First-principles data

MACE-MPA-0 (machine-learned potential) gives Ta-site Pb (site 1 of 2) in trigonal TiTa2WN4 (#156) (substituted fraction x = 1/8) a substitution energy of 5.62 eV.
rVV10 predicts that Zr-site Mg in 1T-ZrTe2 (#164) (substituted fraction x = 1/9) has a substitution energy of 1.61 eV.
PET-OMat-S (machine-learned potential) predicts that Zn-site Al (site 2 of 2) in rhombohedral MgBe2Zn2S5 (#160) (substituted fraction x = 1/6) has a substitution energy of 0.33 eV.
MACE-MPA-0+D3(BJ) (machine-learned potential) gives Cl-site Se in trigonal CsMgTlCl6 (#149) (substituted fraction x = 1/18) a substitution energy of 2.30 eV.
r²SCAN predicts that S substituting for O (site 1 of 2) in Ca5VO6 (C2/m) (1 in 24) (remark: not the ground state) has a substitution energy of 3.29 eV.
rVV10 gives Se-site Cl (next to 1 Pt and 2 Sn) in monoclinic Sn2PtSe6 (#12) (substituted fraction x = 1/18) a substitution energy of -0.66 eV.
r²SCAN predicts that S-site N (site 4 of 4) in triclinic K4PdP2S8 (#2) (substituted fraction x = 1/16) has a substitution energy of 2.19 eV.
HSE06 predicts that Zr-site Ti (site 2 of 2) in rhombohedral Zr3V2C5 (#166) (substituted fraction x = 1/12) (remark: doubtful: the cells may differ in a second way, such as a distortion that only some of them made, so their differences needn't come from the stated change) has a substitution energy of -0.25 eV.
PBEsol predicts that Ru substituting for Co in LaCo (P63/mmc) (1 in 16) has a substitution energy of -0.10 eV.
r2SCAN+rVV10 gives Se substituting for Sn in 2H-SnS2 (P-3m1) (1 in 9) a substitution energy of 2.58 eV.
r²SCAN gives Au substituting for Ag in K3Ag2F7 (Ccce) (1 in 4) a substitution energy of 1.03 eV.
PET-OMat-S (machine-learned potential) predicts that Hf-site Cu in AlB2-type HfB2 (#191) (substituted fraction x = 1/8) has a substitution energy of 4.64 eV.
HSE06 gives Ga-site In in chalcopyrite AgGaSe2 (#122) (substituted fraction x = 1/8) a substitution energy of 0.17 eV.
rMS-RPBEl predicts that Ca-site Mg in tetragonal CaIrAl4Si2 (#123) (substituted fraction x = 1/4) (remark: doubtful: it includes the strain energy of another functional's geometry) has a substitution energy of 1.84 eV.
optB86b-vdW predicts that Sb-site Bi in monoclinic Mg2RhNiSb2 (#15) (substituted fraction x = 1/8) (remark: doubtful: it includes the strain energy of another functional's geometry) has a substitution energy of 0.58 eV.
PBEsol gives Al-site Pb in tetragonal Ti2Pd9Al (#123) (substituted fraction x = 1/4) a substitution energy of 1.55 eV.